Within DFT (r2SCAN), orthorhombic Ta2CaO4 (Cmm2) (temperature: 300) is found to have a highest principal lattice thermal conductivity (LTC) at 300 K from an r2SCAN phonon BTE calculation of 46.42 W/m-K, an isotropic average of the lattice thermal conductivity tensor at 300 K without isotopic disorder (phonon Boltzmann equation, r2SCAN meta-GGA) of 34.63 W/m-K, a four-phonon contribution to the total scattering rate of heat-carrying phonons at 300 K (BTE, r2SCAN) of 3.1 %, a κ-weighted median phonon MFP (r2SCAN, BTE, 300 K) of 101.6 nm, a lattice thermal conductivity along the a axis at 300 K from the Boltzmann transport equation with r2SCAN of 10.94 W/m-K and a phonon thermal conductivity along b at 300 K from r²SCAN Boltzmann transport calculations of 46.42 W/m-K.
Within DFT (r2SCAN), orthorhombic calcium metaborate (CaB2O4) (Pbcn) (temperature: 300) is found to have a highest principal lattice thermal conductivity (LTC) at 300 K from an r2SCAN phonon BTE calculation of 8.22 W/m-K, an isotropic average of the lattice thermal conductivity tensor at 300 K without isotopic disorder (phonon Boltzmann equation, r2SCAN meta-GGA) of 4.56 W/m-K, a four-phonon contribution to the total scattering rate of heat-carrying phonons at 300 K (BTE, r2SCAN) of 19.1 %, a κ-weighted median phonon MFP (r2SCAN, BTE, 300 K) of 5.1 nm, a lattice thermal conductivity along the a axis at 300 K from the Boltzmann transport equation with r2SCAN of 2.53 W/m-K and a phonon thermal conductivity along b at 300 K from r²SCAN Boltzmann transport calculations of 8.22 W/m-K.
zinc-blende beryllium oxide (temperature: 300, grain: 20) was studied in DFT (r2SCAN), where its highest principal lattice thermal conductivity (LTC) at 300 K from an r2SCAN phonon BTE calculation equals 458.46 W/m-K, its isotropic average of the lattice thermal conductivity tensor at 300 K without isotopic disorder (phonon Boltzmann equation, r2SCAN meta-GGA) equals 468.40 W/m-K, its four-phonon contribution to the total scattering rate of heat-carrying phonons at 300 K (BTE, r2SCAN) equals 5.2 %, its κ-weighted median phonon MFP (r2SCAN, BTE, 300 K) equals 113.5 nm, its lattice thermal conductivity along the a axis at 300 K from the Boltzmann transport equation with r2SCAN equals 458.46 W/m-K and its phonon thermal conductivity along b at 300 K from r²SCAN Boltzmann transport calculations equals 458.46 W/m-K. Measurements on BeO (bromellite, P63mc) find a thermal conductivity of 370 W/(m K) (in the basal plane).
Within r2SCAN+rVV10, rhombohedral Sn21Au21Pt4Sc25Sb4 (R3m) (temperature: 300) is found to have a highest principal lattice thermal conductivity (LTC) at 300 K from an r2SCAN phonon BTE calculation of 9.14 W/m-K, an isotropic average of the lattice thermal conductivity tensor at 300 K without isotopic disorder (phonon Boltzmann equation, r2SCAN meta-GGA) of 8.44 W/m-K, a four-phonon contribution to the total scattering rate of heat-carrying phonons at 300 K (BTE, r2SCAN) of 3.8 %, a κ-weighted median phonon MFP (r2SCAN, BTE, 300 K) of 204.5 nm, a lattice thermal conductivity along the a axis at 300 K from the Boltzmann transport equation with r2SCAN of 8.04 W/m-K and a phonon thermal conductivity along b at 300 K from r²SCAN Boltzmann transport calculations of 8.04 W/m-K.
tetragonal zinc metaborate (ZnB2O4) (I-4) (temperature: 300) was studied in DFT (r2SCAN), where its highest principal lattice thermal conductivity (LTC) at 300 K from an r2SCAN phonon BTE calculation equals 29.15 W/m-K, its isotropic average of the lattice thermal conductivity tensor at 300 K without isotopic disorder (phonon Boltzmann equation, r2SCAN meta-GGA) equals 30.23 W/m-K, its four-phonon contribution to the total scattering rate of heat-carrying phonons at 300 K (BTE, r2SCAN) equals 3.8 %, its κ-weighted median phonon MFP (r2SCAN, BTE, 300 K) equals 228.9 nm, its lattice thermal conductivity along the a axis at 300 K from the Boltzmann transport equation with r2SCAN equals 29.15 W/m-K and its phonon thermal conductivity along b at 300 K from r²SCAN Boltzmann transport calculations equals 29.15 W/m-K.
LiW2O4Br5 (P-1) (temperature: 300) was studied in r2SCAN+rVV10, where its highest principal lattice thermal conductivity (LTC) at 300 K from an r2SCAN phonon BTE calculation equals 3.16 W/m-K, its isotropic average of the lattice thermal conductivity tensor at 300 K without isotopic disorder (phonon Boltzmann equation, r2SCAN meta-GGA) equals 1.92 W/m-K, its four-phonon contribution to the total scattering rate of heat-carrying phonons at 300 K (BTE, r2SCAN) equals 19.0 % and its κ-weighted median phonon MFP (r2SCAN, BTE, 300 K) equals 5.2 nm.
Within r2SCAN+rVV10, monoclinic MgTe9 (C2) (temperature: 300) is found to have a highest principal lattice thermal conductivity (LTC) at 300 K from an r2SCAN phonon BTE calculation of 0.74 W/m-K, an isotropic average of the lattice thermal conductivity tensor at 300 K without isotopic disorder (phonon Boltzmann equation, r2SCAN meta-GGA) of 0.71 W/m-K, a four-phonon contribution to the total scattering rate of heat-carrying phonons at 300 K (BTE, r2SCAN) of 9.4 %, a κ-weighted median phonon MFP (r2SCAN, BTE, 300 K) of 11.6 nm, a lattice thermal conductivity along the a axis at 300 K from the Boltzmann transport equation with r2SCAN of 0.70 W/m-K and a phonon thermal conductivity along b at 300 K from r²SCAN Boltzmann transport calculations of 0.73 W/m-K.
Within DFT (r2SCAN), cubic AuBa2P (Fm-3m) (temperature: 300) is found to have a highest principal lattice thermal conductivity (LTC) at 300 K from an r2SCAN phonon BTE calculation of 1.17 W/m-K, an isotropic average of the lattice thermal conductivity tensor at 300 K without isotopic disorder (phonon Boltzmann equation, r2SCAN meta-GGA) of 1.17 W/m-K, a four-phonon contribution to the total scattering rate of heat-carrying phonons at 300 K (BTE, r2SCAN) of 15.1 %, a κ-weighted median phonon MFP (r2SCAN, BTE, 300 K) of 4.8 nm, a lattice thermal conductivity along the a axis at 300 K from the Boltzmann transport equation with r2SCAN of 1.17 W/m-K and a phonon thermal conductivity along b at 300 K from r²SCAN Boltzmann transport calculations of 1.17 W/m-K.
CF-type monocalcium aluminate was studied in DFT (r2SCAN), where its highest principal lattice thermal conductivity (LTC) at 300 K from an r2SCAN phonon BTE calculation equals 22.20 W/m-K and its r2SCAN-calculated κph/CLTE at T = 300 K equals 1.74 MW/m.
Within r2SCAN+rVV10, rhombohedral Ir7SnCuBi4Se11 (R3) (temperature: 300) is found to have a highest principal lattice thermal conductivity (LTC) at 300 K from an r2SCAN phonon BTE calculation of 0.76 W/m-K, an isotropic average of the lattice thermal conductivity tensor at 300 K without isotopic disorder (phonon Boltzmann equation, r2SCAN meta-GGA) of 0.76 W/m-K, a four-phonon contribution to the total scattering rate of heat-carrying phonons at 300 K (BTE, r2SCAN) of 37.5 %, a κ-weighted median phonon MFP (r2SCAN, BTE, 300 K) of 7.0 nm, a lattice thermal conductivity along the a axis at 300 K from the Boltzmann transport equation with r2SCAN of 0.74 W/m-K and a phonon thermal conductivity along b at 300 K from r²SCAN Boltzmann transport calculations of 0.74 W/m-K.
Within DFT (r2SCAN), zinc-blende Ge0.5Si0.5 (temperature: 300) is found to have a highest principal lattice thermal conductivity (LTC) at 300 K from an r2SCAN phonon BTE calculation of 136.20 W/m-K, an isotropic average of the lattice thermal conductivity tensor at 300 K without isotopic disorder (phonon Boltzmann equation, r2SCAN meta-GGA) of 205.83 W/m-K, a four-phonon contribution to the total scattering rate of heat-carrying phonons at 300 K (BTE, r2SCAN) of 11.8 %, a κ-weighted median phonon MFP (r2SCAN, BTE, 300 K) of 885.5 nm, a lattice thermal conductivity along the a axis at 300 K from the Boltzmann transport equation with r2SCAN of 136.20 W/m-K and a phonon thermal conductivity along b at 300 K from r²SCAN Boltzmann transport calculations of 136.20 W/m-K.
Within r2SCAN+rVV10, rhombohedral ScNaS2 (R-3m) (temperature: 300, grain: 20) is found to have a highest principal lattice thermal conductivity (LTC) at 300 K from an r2SCAN phonon BTE calculation of 9.15 W/m-K, an isotropic average of the lattice thermal conductivity tensor at 300 K without isotopic disorder (phonon Boltzmann equation, r2SCAN meta-GGA) of 7.41 W/m-K, a four-phonon contribution to the total scattering rate of heat-carrying phonons at 300 K (BTE, r2SCAN) of 14.0 %, a κ-weighted median phonon MFP (r2SCAN, BTE, 300 K) of 14.3 nm, a lattice thermal conductivity along the a axis at 300 K from the Boltzmann transport equation with r2SCAN of 9.15 W/m-K and a phonon thermal conductivity along b at 300 K from r²SCAN Boltzmann transport calculations of 9.15 W/m-K.
Hg3Zn4Se7 (P63) (temperature: 300) was studied in DFT (r2SCAN), where its highest principal lattice thermal conductivity (LTC) at 300 K from an r2SCAN phonon BTE calculation equals 1.02 W/m-K, its isotropic average of the lattice thermal conductivity tensor at 300 K without isotopic disorder (phonon Boltzmann equation, r2SCAN meta-GGA) equals 0.81 W/m-K, its four-phonon contribution to the total scattering rate of heat-carrying phonons at 300 K (BTE, r2SCAN) equals 27.9 %, its κ-weighted median phonon MFP (r2SCAN, BTE, 300 K) equals 42.6 nm, its lattice thermal conductivity along the a axis at 300 K from the Boltzmann transport equation with r2SCAN equals 0.69 W/m-K and its phonon thermal conductivity along b at 300 K from r²SCAN Boltzmann transport calculations equals 0.69 W/m-K.
CaPb4Se5 (P4/nmm) was studied in r2SCAN+rVV10, where its highest principal lattice thermal conductivity (LTC) at 300 K from an r2SCAN phonon BTE calculation equals 1.71 W/m-K.
Within DFT (r2SCAN), monoclinic Nb3CuO8 (P2_1/c) is found to have a highest principal lattice thermal conductivity (LTC) at 300 K from an r2SCAN phonon BTE calculation of 2.55 W/m-K.
tetragonal InTl3Se4 (I-42m) (temperature: 300) was studied in r2SCAN+rVV10, where its highest principal lattice thermal conductivity (LTC) at 300 K from an r2SCAN phonon BTE calculation equals 0.96 W/m-K, its isotropic average of the lattice thermal conductivity tensor at 300 K without isotopic disorder (phonon Boltzmann equation, r2SCAN meta-GGA) equals 0.54 W/m-K, its four-phonon contribution to the total scattering rate of heat-carrying phonons at 300 K (BTE, r2SCAN) equals 34.9 %, its κ-weighted median phonon MFP (r2SCAN, BTE, 300 K) equals 3.5 nm, its lattice thermal conductivity along the a axis at 300 K from the Boltzmann transport equation with r2SCAN equals 0.33 W/m-K and its phonon thermal conductivity along b at 300 K from r²SCAN Boltzmann transport calculations equals 0.33 W/m-K.